We ran r2SCAN+rVV10 on Cs2Hg3Ge2S8 in P-1 and found that its B/G ratio is 2.18, its vl is 2.56 km/s, its vt is 1.37 km/s, its average sound velocity is 1.53 km/s, its Debye characteristic temperature is 150 K and its minimum phonon thermal conductivity is 0.32 W/(m K).
We ran r2SCAN+rVV10 on Sr2GeS4 in Ama2 and found that its B/G ratio is 1.91, its vl is 4.39 km/s, its vt is 2.44 km/s, its average sound velocity is 2.72 km/s, its Debye characteristic temperature is 275 K and its minimum phonon thermal conductivity is 0.60 W/(m K).
We ran r2SCAN+U on Ba2MnSi2O7 in C2/c and found that its B/G ratio is 2.56, its vl is 5.14 km/s, its vt is 2.60 km/s, its average sound velocity is 2.92 km/s, its Debye characteristic temperature is 350 K and its minimum phonon thermal conductivity is 0.93 W/(m K).
When Ca3Ni2Cu2P4 in P-3m1 is calculated with r²SCAN (remark: metallic, and in good metals electrons carry most of the heat), the B/G ratio is 1.63, the vl is 6.21 km/s, the vt is 3.60 km/s, the average sound velocity is 4.00 km/s, the Debye characteristic temperature is 460 K and the minimum phonon thermal conductivity is 1.1 W/(m K).